Simulation summary

r2SCAN meta-GGA gives the (31-2) surface plane of ordered HfGa0.5Al0.5 (space group C2/m, #12) a work function of 4.55 eV.
r2SCAN meta-GGA predicts that the (001) surface plane of B19 WIr has a work function of 5.11 eV.
r2SCAN meta-GGA gives the (111) surface plane of Ni2RhGe3 (space group Cmmm, #65) (no spin) a work function of 4.83 eV.
r2SCAN meta-GGA gives the (103) surface plane of LiTa3Ru4 (space group I4/mmm, #139) a work function of 3.81 eV.
r2SCAN meta-GGA gives the (110) surface of IrB2 (space group Pmmn) a work function of 4.87 eV.
r²SCAN+rVV10 predicts that the (001) surface plane of Nb2S (space group P4/nmm, #129) has a work function of 4.17 eV.
r2SCAN meta-GGA predicts that the (0001) surface plane of Hf6Sn3C4 (space group P63/mmc, #194) has a work function of 5.15 eV.
r2SCAN meta-GGA predicts that the (10-11) surface plane of Sm2SnSb (space group R-3m, #166) has a work function of 2.96 eV.
DFT (PBEsol) gives the (111) surface plane of TaNi2Ru (space group P4/mmm, #123) (no spin) a work function of 5.00 eV.
r2SCAN meta-GGA gives the (301) surface plane of LaMg8 (space group I4/mmm, #139) a work function of 3.51 eV.
r2SCAN meta-GGA gives the (111) surface plane of TiWFe4Al2 (space group P4/mmm, #123) (no spin) a work function of 4.14 eV.
r2SCAN meta-GGA gives the (132) surface of Ti3BO (space group Cmcm) a work function of 3.58 eV.
r2SCAN meta-GGA gives the (101) surface plane of RhSbTe (space group Pnma, #62) a work function of 4.78 eV.
r²SCAN+rVV10 gives the (301) surface plane of In4SnBi4 (space group I4/m, #87) a work function of 4.11 eV.
r2SCAN meta-GGA gives the (0001) surface of Hf2BBi2 (space group P-3m1) a work function of 4.69 eV.
r2SCAN meta-GGA predicts that the (150) surface plane of Ti2GaN (space group Cmcm, #63) has a work function of 3.68 eV.
DFT (PBEsol) predicts that the (221) surface plane of HfRe (space group Pm-3m, #221) has a work function of 4.21 eV.
DFT (PBEsol) predicts that the (10-10) surface plane of Ca2Th3Ge3 (space group P63/mcm, #193) has a work function of 3.78 eV.
r2SCAN meta-GGA predicts that the (01-12) surface plane of Y2OsIr3 (space group R-3m, #166) has a work function of 3.87 eV.
r2SCAN meta-GGA gives the (110) surface plane of MgAuGa (space group F-43m, #216) a work function of 4.02 eV.
r2SCAN meta-GGA gives the (01-12) surface of Y2ReIr3 (space group R-3m) a work function of 3.82 eV.
r²SCAN+rVV10 predicts that the (110) surface plane of La2InGe2 (space group P4/mbm, #127) has a work function of 3.29 eV.
r2SCAN meta-GGA predicts that the (110) surface plane of Lu2FeIr5B2 (space group P4/mbm, #127) has a work function of 4.06 eV.
r2SCAN meta-GGA predicts that the (0001) surface of Ti3O (space group P-31c) has a work function of 4.58 eV.
r2SCAN meta-GGA predicts that the (0001) surface plane of Pb6Zr15N10 (space group P-3m1, #164) has a work function of 4.62 eV.
r2SCAN meta-GGA predicts that the (010) surface plane of TaCoNi2 (space group Pmmn, #59) has a work function of 4.87 eV.
r2SCAN meta-GGA predicts that the (21-30) surface plane of Ta10Ge6Si (space group P-31m, #162) has a work function of 4.62 eV.
r2SCAN meta-GGA predicts that the (10-10) surface plane of MgPt2Si (space group P63/mmc, #194) has a work function of 4.50 eV.
r2SCAN meta-GGA gives the (130) surface plane of La2Au5Ge3 (space group Ibam, #72) a work function of 4.14 eV.
r2SCAN meta-GGA gives the (111) surface plane of V4Mo3Tc (space group Pmmm, #47) a work function of 4.05 eV.
r²SCAN+rVV10 gives the (10-12) surface of CaCuBi (space group P63/mmc) a work function of 3.53 eV.
r2SCAN meta-GGA predicts that the (100) surface plane of Ti4C2O (space group C2/m, #12) has a work function of 4.54 eV.